Crystal & Space group & Theory & Unsigned on-site spin magnetic moment (Co, w/ SOC) [μB] \\
\hline
SnZnCo & #62 & r²SCAN & 0.74 \\